DFT results

RPBE on rescaled r²SCAN geometries gives the bound F–vacancy pair, with the vacancy on the N site, in Ti2CN (I41/amd, no. 141) (remark: not checked against measurements; the lowest interstitial has a host atom off its site, which may take a high barrier to reach; in the undisturbed crystal it would dissolve less, bind to vacancies much more strongly and perhaps move faster) a log₁₀(N_vac/N_host) for a trapped F fraction of 0.5 at T = 100 °C of -59.1, a log₁₀(N_vac/N_host) for a trapped F fraction of 0.5 at T = 400 °C of -32.7 and a log₁₀(N_vac/N_host) for a trapped F fraction of 0.5 at T = 800 °C of -20.5.

r²SCAN+rVV10 on rescaled r²SCAN geometries predicts that the bound F–vacancy pair, with the vacancy on the Zr site, in ZrC (Fm-3m, no. 225) (remark: not checked against measurements; the lone vacancy reconstructs, with host C displaced off the lattice sites) has a log₁₀(N_vac/N_host) for a trapped F fraction of 0.5 at T = 100 °C of -62.3, a log₁₀(N_vac/N_host) for a trapped F fraction of 0.5 at T = 400 °C of -34.2 and a log₁₀(N_vac/N_host) for a trapped F fraction of 0.5 at T = 800 °C of -21.2.

r²SCAN+rVV10 on rescaled r²SCAN geometries predicts that the bound F–vacancy pair, with the vacancy on the Nb site, in NbC (Fm-3m, no. 225) (remark: not checked against measurements) has a log₁₀(N_vac/N_host) for a trapped F fraction of 0.5 at T = 100 °C of -49.0, a log₁₀(N_vac/N_host) for a trapped F fraction of 0.5 at T = 400 °C of -27.3 and a log₁₀(N_vac/N_host) for a trapped F fraction of 0.5 at T = 800 °C of -17.2.

r2SCAN gives the bound F–vacancy pair, with the vacancy on the Si site, in ZrSi2 (Cmcm, no. 63) (minimum-energy site among the crystallographically distinct Si positions) (remark: not checked against measurements) a log₁₀(N_vac/N_host) for a trapped F fraction of 0.5 at T = 100 °C of -26.6, a log₁₀(N_vac/N_host) for a trapped F fraction of 0.5 at T = 400 °C of -15.1 and a log₁₀(N_vac/N_host) for a trapped F fraction of 0.5 at T = 800 °C of -9.8.

RPBE on rescaled r²SCAN geometries gives the bound F–vacancy pair, with the vacancy on the Ti site, in TaTiN2 (I41/amd, no. 141) (remark: not checked against measurements; the real crystal is probably full of vacancies, unlike this ideal one) a log₁₀(N_vac/N_host) for a trapped F fraction of 0.5 at T = 100 °C of -19.8, a log₁₀(N_vac/N_host) for a trapped F fraction of 0.5 at T = 400 °C of -11.2 and a log₁₀(N_vac/N_host) for a trapped F fraction of 0.5 at T = 800 °C of -7.2.